Calculated properties

monoclinic SnPtS4 (C2/m) by rev-vdW-DF2 -> median energy of optical excitations 3.505 eV
monoclinic Ag3TeSe2SF (Cm) by HSE06 -> median energy of optical excitations 5.875 eV, ΔE_mix vs. R3m Ag3TeS3F and R3m Ag3TeSe3F 1.547 meV/atom
stannite Cu2HgGeS4 (I-42m) by r²SCAN -> median energy of optical excitations 3.941 eV
monoclinic NaAg5As2S8 (Pm) by HSE06 -> median energy of optical excitations 6.005 eV
tetragonal PbTiO3 by HSE06 -> median energy of optical excitations 8.008 eV
orthorhombic BeGeP2 (Fdd2) by TASK -> median energy of optical excitations 5.618 eV
ScNbO4 (Pnc2) by PBEsol -> median energy of optical excitations 6.561 eV
rhombohedral LaCuSO (R3m) by PBEsol -> median energy of optical excitations 5.231 eV, ΔE_mix vs. R-3m LaCuO2 and R-3m LaCuS2 31.90 meV/atom
orthorhombic SrYCuSTe2 (Cmcm) by PBEsol -> median energy of optical excitations 3.756 eV
monoclinic Ga5BAs6 (Pm) by PBEsol0 -> median energy of optical excitations 5.588 eV
monoclinic Cu2CdGeSe3S (Cm) by HSE06 -> median energy of optical excitations 4.902 eV
BaTeS3 (Pnma) by mBEEF -> median energy of optical excitations 4.820 eV
CuAgZnZrSe4 (C2) by SG4 -> median energy of optical excitations 3.497 eV, ΔE_mix vs. Fmm2 Cu2ZnZrSe4 and Fmm2 Ag2ZnZrSe4 -1.303 meV/atom
orthorhombic HfTi2SiO8 (Cmmm) by PBEsol0 -> median energy of optical excitations 9.383 eV
trigonal AgAlS2 (P3m1) by MN15-L -> median energy of optical excitations 6.800 eV
MgZrO3 (R3c) by PBEsol -> median energy of optical excitations 8.478 eV
rhombohedral CdHfO3 (R-3) by HSE06 -> median energy of optical excitations 10.44 eV
Y2LuScS6 (C2/m) by PBEsol -> median energy of optical excitations 4.788 eV, ΔE_mix vs. Cmcm YLuS3 and Cmcm YScS3 0.761 meV/atom
monoclinic CsNaGeF6 (C2) by HSE06 -> median energy of optical excitations 16.48 eV
In2GaN3 (P31m) by PBEsol -> median energy of optical excitations 4.620 eV
orthorhombic Sr2In3GaS8 (P222) by DD-r2SCANH -> median energy of optical excitations 7.606 eV
trigonal Ba2MgH6 (P-3m1) by PBEsol -> median energy of optical excitations 5.580 eV
cubic LiHfRhPb (F-43m) by EV93 -> median energy of optical excitations 3.034 eV
monoclinic Zn2SnSe3S (Cm) by HSE06 -> median energy of optical excitations 6.279 eV, ΔE_mix vs. P-42m Zn2SnSe4 and P-42m Zn2SnS4 3.487 meV/atom